At the HSE06 level, AgCo<sub>2</sub>Sb<sub>4</sub> in C2/m, no. 12 shows a theoretical VBM–CBM gap of 0.0 eV.
According to r2SCAN+D3(BJ), the MgNY<sub>3</sub>(10-10) surface in R-3c, no. 167 (5.9 Å slab) has a theoretical VBM–CBM gap of 0.0 eV.
At the HISS level, Cs2CeCl6 in Fm-3m shows a theoretical VBM–CBM gap of 4.0 eV.
According to HISS, K3BAs2 in C2/c has a theoretical VBM–CBM gap of 2.2 eV.
At the HSE06 level, Au<sub>2</sub>BaS<sub>4</sub>Sn in I222, no. 23 shows a theoretical VBM–CBM gap of 1.9 eV.
At the HSEsol level, the AuCaGa(110) surface in C2/m, no. 12 (7.8 Å slab) shows a theoretical VBM–CBM gap of 0.0 eV.
At the HSE06 level, the (11-20) surface of CsInBiH in P3m1 (9.5 Å film) shows a theoretical VBM–CBM gap of 1.6 eV.
According to HSE06, CuRuSr<sub>2</sub>Zn<sub>6</sub> in C2/m, no. 12 has a theoretical VBM–CBM gap of 0.0 eV.
At the r²SCAN level, Ag<sub>7</sub>Cu<sub>2</sub> in P-3m1, no. 164 shows a theoretical VBM–CBM gap of 0.0 eV.
According to r²SCAN, the BNi(001) surface in Cmcm, no. 63 (10.4 Å slab) has a theoretical VBM–CBM gap of 0.0 eV. Measurements on bulk BNi (Cmcm) find a band gap of 0 eV (metallic, no gap).
According to HSE06, the CuInNi<sub>2</sub>(100) surface in I-4m2, no. 119 (3.7 Å slab) has a theoretical VBM–CBM gap of 0.0 eV.
At the PBEsol+DMFT level, a 2D sheet of NiPSe<sub>3</sub> in C2/m, no. 12 (1L) (remark: not the ground state) shows a theoretical VBM–CBM gap of 1.8 eV. As measured, bulk NiPSe3 (C2/m) has an optical gap of 1.2 eV.
At the HSE06 level, the LaLuO<sub>2</sub>(11-20) surface in R-3m, no. 166 (8.4 Å slab) shows a theoretical VBM–CBM gap of 0.0 eV.
According to RS-DDH, AtCl<sub>3</sub> in Cmc2<sub>1</sub>, no. 36 has a theoretical VBM–CBM gap of 2.6 eV.
According to TM, MnNiSn in P63/mmc has a theoretical VBM–CBM gap of 0.0 eV.
According to r²SCAN, the Nb<sub>2</sub>Te<sub>3</sub>(010) surface in P2<sub>1</sub>/m, no. 11 (5.4 Å slab) has a theoretical VBM–CBM gap of 0.4 eV.